Simulation summary

Within LC-ωPBE-D3(BJ)/SMD//B3LYP-D4, the aqueous cleavage of the Sc-O bond of Sc(OH)2(H2O)-OSc(OH)2(H2O) (a cluster model of Sc2O3) by HF (3 further explicit waters, etchant at 1 mol/L, a path on which the metal first binds the new group) (remark: this method missed its lab check; the metal has fewer neighbors than in many solids, so may react far more easily than its film; the metal may hold too few waters; ωB97M-V's barriers on metals are below measured ones; forms with a further bridge, which can be much lower, were left out) is found to have a Gibbs free energy barrier at 25 °C (largest rise from the reactants or any preceding minimum) of 52.8 kJ mol⁻¹ and a log10 of the Eyring rate constant per bond (s⁻¹) at 25 °C and 1 M etchant of 3.5.

Within ωB97M-V/SMD//B3LYP-D4, the aqueous oxidation of the Si-Si bond of Si(OH)-Si under the dimer of a nine-atom cage cut from Si(100) and capped with H (a cluster model of silicon) by peracetic acid (3 further explicit waters, etchant at 1 mol/L, an alternative to the lowest path found, one-step oxidation) (remark: this method missed its lab check) is found to have a Gibbs free energy barrier at 25 °C (largest rise from the reactants or any preceding minimum) of 80.8 kJ mol⁻¹.

Within ωB97M-V/SMD//B3LYP-D4, the aqueous cleavage of the B-O bond of [B(OH)2F-OSiH3]⁻ (a cluster model of borosilicate glass) by acid hydrolysis with H3O⁺ (extra explicit H2O: 3, etchant: 1 mol/L, mechanism: dissociative) (remark: this method missed its lab check) is found to have a Gibbs free energy barrier at 25 °C (largest rise from the reactants or any preceding minimum) of 32.5 kJ mol⁻¹, a log10 of the Eyring rate constant per bond (s⁻¹) at 25 °C and 1 M etchant of 7.1 and a decimal logarithm of the second-order Eyring rate coefficient per bond in dm³ mol⁻¹ s⁻¹ at 25 °C and infinite dilution of 8.8.

Within ωB97M-V/C-PCM//B3LYP-D4, the aqueous cleavage of the Ti-N bond of Ti(OOH)(OH)2-NHTi(OH)3 (a cluster model of titanium nitride in peroxide) by HCl (3 additional explicit water molecules, 1 M preassociated etchant, incoming ligand binds to the metal first) (remark: this method missed its lab check; the metal has fewer neighbors than in many solids, so may react far more easily than its film; the metal may hold too few waters; ωB97M-V's barriers on metals are below measured ones; forms with a further bridge, which can be much lower, were left out) is found to have a Gibbs free energy barrier at 25 °C (largest rise from the reactants or any preceding minimum) of 43.4 kJ mol⁻¹ and a log₁₀(k_TST/s⁻¹) per bond (25 °C, [preassociated etchant] = 1 M) of 5.2.

Within PBE0-D3(BJ)/SMD//B3LYP-D4, Y-O bond breaking by F⁻(aq) in Y₂O₃ modeled as an YCl₂(H₂O)-OY(OH)₂(H₂O) cluster (plus 3 explicit H2O, etchant conc. 1 M, route beginning with attachment of the incoming group to the metal) (remark: this method missed its lab check; the metal has fewer neighbors than in many solids, so may react far more easily than its film; the metal may hold too few waters; ωB97M-V's barriers on metals are below measured ones; forms with a further bridge, which can be much lower, were left out) is found to have a Gibbs free energy barrier at 25 °C (largest rise from the reactants or any preceding minimum) of 42.0 kJ mol⁻¹ and a log10 of the Eyring rate constant per bond (s⁻¹) at 25 °C and 1 M etchant of 5.4.

Within ωB97M-V/SMD//B3LYP-D4, the aqueous oxidation of the Si-H bond of SiHF2-H by H2O2 (3 further explicit waters, etchant at 1 mol/L, multistep oxidation) (remark: this method missed its lab check) is found to have a Gibbs free energy barrier at 25 °C (largest rise from the reactants or any preceding minimum) of 84.7 kJ mol⁻¹, a log10 of the Eyring rate constant per bond (s⁻¹) at 25 °C and 1 M etchant of -2.1 and a decimal logarithm of the second-order Eyring rate coefficient per bond in dm³ mol⁻¹ s⁻¹ at 25 °C and infinite dilution of -2.1.

Within ωB97M-V/SMD//B3LYP-D4, Si–Br bond cleavage in SiH₃-Br by HF₂⁻ in aqueous solution (3 additional explicit waters, etchant concentration 1 mol/L, associative mechanism, alternative to the lowest-energy path located) (remark: this method missed its lab check; rough, as a constrained structure stands in for a saddle) is found to have a Gibbs free energy barrier at 25 °C (largest rise from the reactants or any preceding minimum) of 32.0 kJ mol⁻¹.

the attack of water that breaks the Ge–Ge bond of the SiGe cluster model GeH(SiH₃)₂-GeH₃ in the aqueous phase (competing direct path, no adduct formed, not the lowest path found, 3 extra explicit waters, pure water) was studied in ωB97M-V/C-PCM//B3LYP-D4 (remark: this method missed its lab check; a structure keeps a stray imaginary mode; ωB97M-V's barriers for Ge and SiGe are far above those from measured etch rates), where its Gibbs free energy barrier at 25 °C (largest rise from the reactants or any preceding minimum) equals 202.6 kJ mol⁻¹.

H₃PO₄-mediated aqueous-phase hydrolysis of the Si–N linkage in SiF-NH at one vertex of a cage-like silicon nitride cluster, Si₄(NH)₆, carrying H at its other vertices (3 additional explicit waters, etchant concentration 1 mol/L, associative mechanism, alternative to the lowest-energy path located) was studied in ωB97M-V/C-PCM//B3LYP-D4 (remark: this method missed its lab check; ωB97M-V's Si-N barriers are far below those from measured etch rates), where its Gibbs free energy barrier at 25 °C (largest rise from the reactants or any preceding minimum) equals 33.7 kJ mol⁻¹.

Within PBE0-D3(BJ)/SMD//B3LYP-D4, the aqueous-phase hydrolysis of the Si-O linkage by water in the Si(OH)₃-OSiH₃ cluster representing SiO₂ (1 further explicit water, in pure water, an alternative to the lowest path found, associative path) (remark: this method missed its lab check) is found to have a Gibbs free energy barrier at 25 °C (largest rise from the reactants or any preceding minimum) of 112.3 kJ mol⁻¹.

Within r²SCAN-D4/SMD//B3LYP-D4, the aqueous cleavage of the Ge-H bond of Ge(OH)3-H by water (3 further explicit waters, in pure water, associative path) (remark: this method missed its lab check; ωB97M-V's barriers for Ge and SiGe are far above those from measured etch rates) is found to have a Gibbs free energy barrier at 25 °C (largest rise from the reactants or any preceding minimum) of 116.0 kJ mol⁻¹ and a log10 k (Eyring, per bond, k in s⁻¹, 25 °C, pure water) of -7.5.

the aqueous cleavage of the Si-H bond of Si(OSiH3)(SiH3)(OH)-H (a cluster model of silicon with oxygen) by HF2⁻ (3 additional explicit H₂O, etchant at 1 mol L⁻¹, associative reaction path) was studied in r²SCAN-D4/SMD//B3LYP-D4 (remark: this method missed its lab check), where its Gibbs free energy barrier at 25 °C (largest rise from the reactants or any preceding minimum) equals 38.7 kJ mol⁻¹ and its log10 of the Eyring rate constant per bond (s⁻¹) at 25 °C and 1 M etchant equals 6.0.